{"compound": "pre-reaction complex of the gas-phase ligand exchange MoBr4 + SiH2Cl2 → MoHBr3 + SiHBrCl2", "system": "on the triplet surface", "method": "ωB97X-D3(BJ)", "Mo-Br distance (bond that the reaction breaks) [Å]": 2.38, "Mo-Br Mayer bond order (bond that the reaction breaks)": 1.11, "Si-H distance (bond that the reaction breaks) [Å]": 1.47, "Si-H Mayer bond order (bond that the reaction breaks)": 0.95, "Mo-H distance (bond that the reaction forms) [Å]": 3.50, "Mo-H Mayer bond order (bond that the reaction forms)": 0.00}
{"compound": "vapor-phase ligand metathesis of MoO2(C2H5)Br with Zn(C2H5)2 giving MoO2(C2H5)2 and Zn(C2H5)Br", "method": "ωB97X-D3(BJ)", "Mo-Br distance (reacting bond in the first reactant) [Å]": 2.40, "Mo-Br Mayer bond order (reacting bond in the first reactant)": 1.00, "Hirshfeld charge on the Mo in the first reactant [e]": 0.85, "Zn-C distance (reacting bond in the second reactant) [Å]": 1.96, "Zn-C Mayer bond order (reacting bond in the second reactant)": 0.97, "Hirshfeld charge on the Zn in the second reactant [e]": 0.48}